Computed values

Zr3Ga2/Si(001) interface; r²SCAN with HSE06 band edges (remark: this method failed its lab check); barrier height ΦBn: 0.12 eV; barrier height ΦBp: 1.00 eV
Pd in place of W at the interface of WSi2(110) on Si(111), 1.95×10¹⁴ per cm²; HSE (remark: another sort of site lies lower; an idealized interface; the same calculation in r2SCAN failed its lab check); electron Schottky barrier height: 0.43 eV; ΦBp: 0.73 eV
Pmmn Cu3Sn(021) on P63/mmc MoSe2(0001); r²SCAN+rVV10 with HSE06 band edges (remark: this method failed a lab check: a barrier's change between two metals on one substrate); barrier height ΦBn: 0.51 eV; barrier height ΦBp: 0.89 eV
I41/amd Sn(101) on P-3m1 La2O3(0001); r²SCAN+rVV10 with HSE06 band edges (remark: this method failed a lab check: a barrier's change between two metals on one substrate); barrier height ΦBn: 1.91 eV; barrier height ΦBp: 3.36 eV
LaIr2/BP(001) interface; r²SCAN with HSE06 band edges (remark: this method failed its lab check); barrier height ΦBn: 1.44 eV; barrier height ΦBp: 0.51 eV
Sr3P2O8(0001) with a B13C2(0001) overlayer; r²SCAN+rVV10 with HSE06 band edges (remark: this method failed a lab check: a barrier's change between two metals on one substrate); barrier height ΦBn: 1.80 eV; barrier height ΦBp: 5.74 eV
Ti(0001)–Hf-terminated SrHfO3(010) interface; r²SCAN+rVV10 with HSE06 band edges; barrier height ΦBn: 1.64 eV
Cr/N-terminated diamond(110) interface; r²SCAN with HSE06 band edges (remark: this method failed its lab check); barrier height ΦBn: 2.35 eV; barrier height ΦBp: 2.94 eV
Rh2P on InAs(001); r²SCAN with HSE06 band edges (remark: this method failed its lab check); barrier height ΦBn: -0.39 eV; barrier height ΦBp: 0.64 eV
Si→Sb substitution at the Er3Si5(11-21)/Si(001) junction interface, 2D concentration of 1.69×10¹⁴ atoms per cm²; HSE (remark: a nearly equal site gives another shift; a lone dopant may differ; an idealized interface; the same calculation in r2SCAN failed its lab check); electron Schottky barrier height: 0.33 eV; ΦBp: 0.82 eV
hexagonal CdS(10-10) with a Fe(111) overlayer; r²SCAN+rVV10 with HSE06 band edges (remark: this method failed a lab check: a barrier's change between two metals on one substrate); barrier height ΦBn: 0.29 eV; barrier height ΦBp: 1.90 eV
Ni(001)–corundum-structured In2O3(11−20) interface; r²SCAN+rVV10 with HSE06 band edges; barrier height ΦBn: -0.55 eV
Os(0001)–monolayer MoSSe (S side down) interface; r²SCAN+rVV10 with HSE06 band edges (remark: this method failed a lab check: a barrier's change between two contacts, against spectra); barrier height ΦBn: 0.684 eV; barrier height ΦBp: 1.263 eV
amorphous Al0.7Si0.3O0.66N0.66/GaN gate stack; r²SCAN with hybrid band edges (remark: a learned potential made the glass; this method failed a lab check: barrier for electrons); electron barrier height: 1.974 eV
Zr(0001)–CaF2(111) interface; r²SCAN+rVV10 with HSE06 band edges; barrier height ΦBn: 2.63 eV
TiPt3/Si(110) interface; r²SCAN with HSE06 band edges (remark: this method failed its lab check); barrier height ΦBn: 0.73 eV; barrier height ΦBp: 0.39 eV
In(101)–polar orthorhombic hafnia-structured HfO2(110) interface; r²SCAN+rVV10 with HSE06 band edges; barrier height ΦBn: 2.33 eV
ScNi/AlGaN2(0001) interface; r²SCAN with HSE06 band edges (remark: this method failed its lab check); barrier height ΦBn: 0.89 eV; barrier height ΦBp: 3.29 eV
cubic GaN(111)A with a TiSi(001) overlayer; r²SCAN+rVV10 with HSE06 band edges (remark: this method failed a lab check: a barrier's change between two metals on one substrate); barrier height ΦBn: 0.95 eV; barrier height ΦBp: 2.06 eV
V/N-terminated diamond(001) interface; r²SCAN with HSE06 band edges (remark: this method failed its lab check); barrier height ΦBn: 3.37 eV; barrier height ΦBp: 1.93 eV
Fm-3m Ir(111) on P42/nmc HfO2(101); r²SCAN+rVV10 with HSE06 band edges (remark: this method failed a lab check: a barrier's change between two metals on one substrate); barrier height ΦBn: 3.08 eV; barrier height ΦBp: 3.23 eV
NbCrN on SiGe(110); r²SCAN with HSE06 band edges (remark: this method failed its lab check); barrier height ΦBn: 0.61 eV; barrier height ΦBp: 0.42 eV
Cu2CdSnS4(001) with an Au(100) overlayer; r²SCAN+rVV10 with HSE06 band edges (remark: this method failed a lab check: a barrier's change between two metals on one substrate); barrier height ΦBn: 0.22 eV; barrier height ΦBp: 0.85 eV
Ru/AlN(000-1) interface; r²SCAN with HSE06 band edges (remark: this method failed its lab check); barrier height ΦBn: 3.12 eV; barrier height ΦBp: 2.49 eV